Simulation summary

| Compound | Space group | Functional | Cell volume per atom [A^3/atom] |
|---|---|---|---|
| Ba2ZrSnO6 | Fm-3m | SevenNet-l3i5 (machine-learned potential) | 15.0 |
| tetragonal SrCaTiO4 | I4mm | DFT (PBE) | 13.3 |